Calculated properties

the reaction RuOF4* → RuF4* + O* on Ru(0001) precovered with 7.9 NH per nm², 1.02 nm² cell by harmonic transition-state theory on RPBE//rev-vdW-DF2 (remark: the layer rearranges into a higher form than its reference, and a lower one may exist; may be too fast, as any rise to the separated fragments isn't counted) => log10(kf/s⁻¹) at 200 °C 8.8, log10(kf/s⁻¹) at 300 °C 9.6, log10(kf/s⁻¹) at 400 °C 10.2, log10 γ (reaction probability per gas-phase collision with the surface, no blocking by the layer, 300 °C) 0.0
Pt(CH3)2(CO)2* ⟶ Pt(CH2)(CH3)(CO)2* + H* on a 5.7 nm⁻² Cl-precovered, Si-terminated PtSi(011) surface (b < a < c), 1.58 nm² cell by harmonic transition-state theory on r2SCAN+rVV10//rev-vdW-DF2 (remark: the same calculation in rev-vdW-DF2 missed its lab check on clean surfaces' barriers; the surface itself rearranges; may be too fast, as any rise to the separated fragments isn't counted) => log10(kf/s⁻¹) at 200 °C -5.0, log10(kf/s⁻¹) at 300 °C -2.1, log10(kf/s⁻¹) at 400 °C -0.1, log10 γ (reaction probability per gas-phase collision with the surface, no blocking by the layer, 300 °C) -15.6
the reaction Rh(EtCp)(cod)* → Rh(cod)* + (EtCp)* on Rh(211), cod: 1,5-cyclooctadiene by harmonic transition-state theory on rev-vdW-DF2 (remark: this method missed its lab check on barriers; an adsorbate's ring lies on the surface, and has nearly left its metal; the barrier may be far too high, as the path may not begin at the reactant's lowest pose) => log10(kf/s⁻¹) at 200 °C 8.8, log10(kf/s⁻¹) at 300 °C 9.6, log10(kf/s⁻¹) at 400 °C 10.1
reaction HCl* → Cl* + H* on Ru/Si-terminated CsCl-type RuSi(110) precovered with 8.2 Cl per nm², 0.97 nm² cell by harmonic transition-state theory on RPBE//rev-vdW-DF2 (remark: the surface itself rearranges; the layer has a lower arrangement that the search missed; the layer rearranges into a higher form than its reference, and a lower one may exist; the search may have missed a lower arrangement of the layer) => log10(kf/s⁻¹) at 200 °C -0.1, log10(kf/s⁻¹) at 300 °C 1.9, log10(kf/s⁻¹) at 400 °C 3.3
SiH3Cl* dissociation to SiH3* + Cl* over Si-precovered, Si-terminated tetragonal WSi2(112) (14.5 adatoms/nm²), 1.24 nm² cell by harmonic transition-state theory on RPBE//rev-vdW-DF2 (remark: the surface itself rearranges; the layer rearranges into a lower form than its reference; an adsorbed state may be short-lived; the search may have missed a lower arrangement of the layer) => log10(kf/s⁻¹) at 200 °C 5.5, log10(kf/s⁻¹) at 300 °C 6.6, log10(kf/s⁻¹) at 400 °C 7.3
the reaction Mo(EtCp)* → Mo* + (EtCp)* on Mo(110) by harmonic transition-state theory on r2SCAN+rVV10//rev-vdW-DF2 (remark: the same calculation in rev-vdW-DF2 missed its lab check on barriers; an adsorbate's ring lies on the surface, and has nearly left its metal) => log10(kf/s⁻¹) at 200 °C 9.1, log10(kf/s⁻¹) at 300 °C 9.8, log10(kf/s⁻¹) at 400 °C 10.3
oxygen loss from adsorbed N2O (N2O* → N2* + O*) on the Ir(111) slab carrying 1.9 preadsorbed C5H4Me groups per nm², 1.61 nm² cell by harmonic transition-state theory on r2SCAN+rVV10//rev-vdW-DF2 (remark: the same calculation in rev-vdW-DF2 missed its lab check on clean surfaces' barriers) => log10(kf/s⁻¹) at 200 °C 12.7, log10(kf/s⁻¹) at 300 °C 12.8, log10(kf/s⁻¹) at 400 °C 12.8, log10 of the backward rate constant in site⁻¹ s⁻¹ at 300 °C and unit coverages -6.7, log10 γ (reaction probability per gas-phase collision with the surface, no blocking by the layer, 300 °C) 0.0
AlH2(hfac)* → AlH2* + hfac* on the Cu(111) surface, hfac: hexafluoroacetylacetonate by harmonic transition-state theory on optB88-vdW//rev-vdW-DF2 (remark: the same calculation in rev-vdW-DF2 missed its lab check on barriers; a bond is so stretched that an adsorbate may be little more than its pieces; DFT didn't follow the whole path) => log10(kf/s⁻¹) at 200 °C -4.1, log10(kf/s⁻¹) at 300 °C -0.9, log10(kf/s⁻¹) at 400 °C 1.3
the reaction Al(N(CH3)2)2(Me-amd)* → Al(N(CH3)2)(Me-amd)* + N(CH3)2* on Al/Ru-terminated RuAl(110), Me-amd: N,N'-dimethylacetamidinate by harmonic transition-state theory on optB88-vdW//rev-vdW-DF2 (remark: the same calculation in rev-vdW-DF2 missed its lab check on barriers) => log10(kf/s⁻¹) at 200 °C 6.3, log10(kf/s⁻¹) at 300 °C 7.4, log10(kf/s⁻¹) at 400 °C 8.2, log10 of the backward rate constant in site⁻¹ s⁻¹ at 300 °C and unit coverages 2.2, log10 of the fraction of gas-phase collisions with the surface that lead to reaction at 300 °C 0.0
elementary step SiHCl3* → SiHCl2* + Cl* on the Ni/Si-terminated NiSi(111) surface precovered by 1.3 iPr-amd nm⁻², 1.54 nm² cell, iPr-amd: N,N'-diisopropylacetamidinate by harmonic transition-state theory on RPBE//rev-vdW-DF2 (remark: a lower path, on which other bonds change too, may exist; the reactant is unbound in this method, so this means little) => log10(kf/s⁻¹) at 200 °C -5.2, log10(kf/s⁻¹) at 300 °C -2.1, log10(kf/s⁻¹) at 400 °C 0.1
the reaction Cu(P(CH3)3)(Cp)* → Cu(P(CH3)3)* + (Cp)* on Al-terminated θ-CuAl2(001) precovered with 16.4 H per nm², 1.83 nm² cell by harmonic transition-state theory on rev-vdW-DF2 (remark: this method missed its lab check on clean surfaces' barriers; the surface itself rearranges; the layer rearranges into a higher form than its reference, and a lower one may exist; the saddle has no imaginary mode on a rigid slab; may include a further rebuilding of the surface; may be too fast, as any rise to the separated fragments isn't counted) => log10(kf/s⁻¹) at 200 °C 11.7, log10(kf/s⁻¹) at 300 °C 12.2, log10(kf/s⁻¹) at 400 °C 12.6
*Mo(NH3)P(PF3)3 → *MoP(PF3)3 + *NH3 on β-Mo2N(001) (Mo/N-terminated) by harmonic transition-state theory on optB88-vdW//rev-vdW-DF2 (remark: the same calculation in rev-vdW-DF2 missed its lab check on barriers) => log10(kf/s⁻¹) at 200 °C 11.8, log10(kf/s⁻¹) at 300 °C 12.1, log10(kf/s⁻¹) at 400 °C 12.3
the reaction SiH3Cl* → SiH2Cl* + H* on Si-terminated C54-TiSi2(111) precovered with 4.4 CH3CH(CH3)O per nm², 1.36 nm² cell by harmonic transition-state theory on r2SCAN+rVV10//rev-vdW-DF2 (remark: the same calculation in rev-vdW-DF2 missed its lab check on clean surfaces' barriers; the surface itself rearranges; the layer rearranges into a lower form than its reference; an adsorbed state may be short-lived; the layer has a lower arrangement that the search missed; counts from the reactant's rearranged layer; the top may be too high, as its layer is in a higher form than the reactant's; the search may have missed a lower arrangement of the layer) => log10(kf/s⁻¹) at 200 °C 6.8, log10(kf/s⁻¹) at 300 °C 7.4, log10(kf/s⁻¹) at 400 °C 7.9
SiH2N(CH3)2* → SiHN(CH3)2* + H* on Si/Ti-terminated Ti5Si3(0001) by harmonic transition-state theory on rev-vdW-DF2 (remark: this method missed its lab check on barriers; the program warned about an electronic state) => log10(kf/s⁻¹) at 200 °C 8.8, log10(kf/s⁻¹) at 300 °C 9.5, log10(kf/s⁻¹) at 400 °C 10.0, log10 of the backward rate constant in site⁻¹ s⁻¹ at 300 °C and unit coverages 3.0
the reaction NH* → H* + N* on Al/Cu-terminated η2-CuAl(001) (axes b < c < a) by harmonic transition-state theory on optB88-vdW//rev-vdW-DF2 (remark: the same calculation in rev-vdW-DF2 missed its lab check on barriers) => log10(kf/s⁻¹) at 200 °C -4.3, log10(kf/s⁻¹) at 300 °C -1.3, log10(kf/s⁻¹) at 400 °C 0.8, log10 of the backward rate constant in site⁻¹ s⁻¹ at 300 °C and unit coverages 2.3
adsorbed SiH3CH3 splitting into adsorbed CH3 and adsorbed SiH3 on the Si-terminated (110) facet of Mo3Si, precovered with 3.0 CO nm⁻², 1.35 nm² cell by harmonic transition-state theory on rev-vdW-DF2 (remark: this method missed its lab check on clean surfaces' barriers) => log10(kf/s⁻¹) at 200 °C 3.4, log10(kf/s⁻¹) at 300 °C 5.0, log10(kf/s⁻¹) at 400 °C 6.1, log10 of the backward rate constant in site⁻¹ s⁻¹ at 300 °C and unit coverages 5.5, log10 γ (reaction probability per gas-phase collision with the surface, no blocking by the layer, 300 °C) -0.2
reaction Co(cyclo[C(CHCH3)CHCHCHCH])(EtCp)* → Co(EtCp)* + cyclo[C(CHCH3)CHCHCHCH]* on Si-terminated CoSi2(111) precovered with 16.1 Si per nm², 1.49 nm² cell by harmonic transition-state theory on optB88-vdW//rev-vdW-DF2 (remark: the same calculation in rev-vdW-DF2 missed its lab check on clean surfaces' barriers; DFT didn't follow the whole path) => log10(kf/s⁻¹) at 200 °C -2.6, log10(kf/s⁻¹) at 300 °C 0.3, log10(kf/s⁻¹) at 400 °C 2.4, log10 of the backward rate constant in site⁻¹ s⁻¹ at 300 °C and unit coverages -11.6
NH2* + O* → NH* + OH* on Al-terminated NiAl(100) by harmonic transition-state theory on rev-vdW-DF2 (remark: this method missed its lab check on barriers) => log10 k_fwd (s⁻¹ per site, unit coverages) at 200 °C 0.2, log10 k_fwd (s⁻¹ per site, unit coverages) at 300 °C 2.4, log10 k_fwd (s⁻¹ per site, unit coverages) at 400 °C 4.0, log10 of the backward rate constant in site⁻¹ s⁻¹ at 300 °C and unit coverages 8.7
the reaction CH3C* → CH3* + C* on Al-terminated D023-ZrAl3(110) by harmonic transition-state theory on r2SCAN+rVV10//rev-vdW-DF2 (remark: the same calculation in rev-vdW-DF2 missed its lab check on barriers) => log10(kf/s⁻¹) at 200 °C -1.4, log10(kf/s⁻¹) at 300 °C 1.2, log10(kf/s⁻¹) at 400 °C 3.0, log10 of the backward rate constant in site⁻¹ s⁻¹ at 300 °C and unit coverages 3.1
elementary step MoF5* → MoF4* + F* on the Si termination of tetragonal MoSi2(112) at 6.5 nm⁻² Cl precoverage, 1.24 nm² cell by harmonic transition-state theory on RPBE//rev-vdW-DF2 (remark: the surface itself rearranges; the layer rearranges into a higher form than its reference, and a lower one may exist; may include a further rebuilding of the surface; may be too fast, as any rise to the separated fragments isn't counted) => log10(kf/s⁻¹) at 200 °C -3.3, log10(kf/s⁻¹) at 300 °C -0.8, log10(kf/s⁻¹) at 400 °C 0.9, log10 γ (reaction probability per gas-phase collision with the surface, no blocking by the layer, 300 °C) -18.3
CNH2(ads) → CNH(ads) + H(ads) on the Pt(111) surface by harmonic transition-state theory on RPBE//rev-vdW-DF2 => log10(kf/s⁻¹) at 200 °C -3.3, log10(kf/s⁻¹) at 300 °C -0.6, log10(kf/s⁻¹) at 400 °C 1.3, log10 of the backward rate constant in site⁻¹ s⁻¹ at 300 °C and unit coverages 3.1
HfH(NH2)F* dissociation into HfHF* and NH2* on the Hf/N-terminated HfN(100) surface by harmonic transition-state theory on RPBE//rev-vdW-DF2 => log10(kf/s⁻¹) at 200 °C 0.6, log10(kf/s⁻¹) at 300 °C 2.8, log10(kf/s⁻¹) at 400 °C 4.3, log10 of the backward rate constant in site⁻¹ s⁻¹ at 300 °C and unit coverages 9.8
dissociation of adsorbed AlCl3 into adsorbed AlCl2 and Cl on CO-precovered Al/Co-terminated CoAl(110) (6.6 CO/nm²), 0.91 nm² cell by harmonic transition-state theory on optB88-vdW//rev-vdW-DF2 (remark: the same calculation in rev-vdW-DF2 missed its lab check on clean surfaces' barriers; the layer rearranges into a higher form than its reference, and a lower one may exist; the saddle has no imaginary mode on a rigid slab; may be too fast, as any rise to the separated fragments isn't counted) => log10(kf/s⁻¹) at 200 °C 0.3, log10(kf/s⁻¹) at 300 °C 2.5, log10(kf/s⁻¹) at 400 °C 4.0